Computed values

formula; space group; system; theory; remark; E_vac − E_CBM [eV]; expt.
trigonal Li2SrSe2; P-3m1; (11-20) face, t_film = 6.4 Å; r2SCAN; -; 2.02; -
InAlSb2; R3m; (11-20) surface, 11.2 Å film; HSE06@PBE; -; 3.85; -
tetragonal TlInF3; I4/mmm; (1 0 0) face, t_film = 6.5 Å; HSE06; -; 2.81; -
tetragonal BaZrN2; P4/nmm; (1 0 0) face, t_film = 4.1 Å; HLE17; -; 1.41; -
tetragonal ScCrO4; I4_1/amd; (1 1 0) face, t_film = 9.5 Å; r2SCAN; -; 5.10; -
FrGaP; Immm; (100) surface, 7.7 Å film; r2SCAN; -; 2.32; -
K2ZnF4; I4/mmm; (001) surface, 13.0 Å film; r2SCAN+D3(BJ); -; 0.53; -
tetragonal HgP2; P4_32_12; (0 0 1) face, t_film = 4.9 Å; r2SCAN; -; 3.53; -
NiCuC4N4; -; neutral point defect V_C in a sheet, supercell size: 20 atoms; PBEsol; -; 5.92; -
rhombohedral LaTlSeTe; R3m; (11-20) face, t_film = 4.5 Å; r2SCAN; -; 2.59; -
InGeS3; -; point defect Te_S in a sheet, 4.17% Te-doped; PBEsol; doubtful; 4.57; -
trigonal HfZr2SiC4; P3m1; (11-20) face, t_film = 8.6 Å; vdW-DF2; -; 3.29; -
Ga3Al2P4Sb; Imm2; (010) surface, 4.0 Å film; MVS; -; 3.49; -
ScAgP2Se6; -; isolated sheet; LDA; -; 4.27; -
rutile SnO2; P42/mnm; (101) surface, 5.3 Å film; PBEsol+D3(BJ); -; 6.26; SnO2 (P42/mnm): electron affinity = 4.8 eV
tetragonal Ag2HgGeTe4; I-42m; (1 0 0) face, t_film = 15.8 Å; r2SCAN; -; 4.93; -
tetragonal CaFe2SiP; I4mm; (1 0 0) face, t_film = 3.9 Å; HSE06; doubtful; 3.61; -
BaVAsO6; P312; (11-20) surface, 10.0 Å film; SCAN; -; 5.00; -
monoclinic copper(III) fluoride; C2/m; isolated sheet, 2-layer stack; HSE06+D3; -; 8.17; -
CuB2C8N8; -; neutral C vacancy (site 1 of 3) in a sheet, 19-atom cell; HSE06; doubtful; 4.96; -
rhombohedral Po3Bi2; R-3m; isolated sheet, number of layers: 1; r2SCAN+D3(BJ); -; 4.34; -
monoclinic Mg2TaN3; C2/m; (0 1 0) face, t_film = 9.2 Å; PBEsol; -; 4.08; -
tetragonal GaAl4P2As3; I-4m2; (1 0 0) face, t_film = 5.9 Å; PBEsol; -; 5.18; -
copper(II) sulfate; -; neutral point defect V_Cu in a sheet, supercell size: 24 atoms; HSE06; -; 7.02; -
HfVO4; P2/c; (010) surface, 5.1 Å film; r2SCAN; -; 5.05; -
triclinic Bi3Sb3S2Te7; P1; isolated sheet, number of layers: 1; r2SCAN+D3(BJ); doubtful; 4.14; -
tetragonal BaGeAs2; I-42d; (1 1 0) face, t_film = 7.9 Å; HSE06; -; 2.53; -
Pt2SSe3; P21/m; sheet, 2 layers; HSE06+D3(BJ); doubtful: this k-mesh is coarse for a metal; 4.49; -
CrSbS3; Pnma; (001) surface, 6.3 Å film; HSE06; -; 3.66; -
orthorhombic indium(III) sulfide; Imm2; (1 1 0) face, t_film = 11.2 Å; r2SCAN; -; 4.64; -
monoclinic Ba2AlSiP; P2_1/m; (0 1 0) face, t_film = 17.3 Å; optB88-vdW; -; 2.93; -
orthorhombic BeZn2Te3; Imm2; (1 0 0) face, t_film = 4.2 Å; MS0; -; 2.90; -